{"compound": "diamond cubic Si", "system": "In_Si-Zn_Si complex, charge 0, spin 1/2, about Cs symmetry, nucleus: Si with 4 Si at 2.36 to 2.37 Å, 3.82 Å from the atom with the most spin, mean of 2 alike", "method": "DD-PBE0 on HSE06 geometries", "remark": "the cell is far too small for this state; the isotropic part lacks core polarization", "²⁹Si isotropic hyperfine coupling constant [MHz]": -4.08, "anisotropic HF interaction constant b for ²⁹Si (defined by A∥ = a + 2b) [MHz]": -2.37}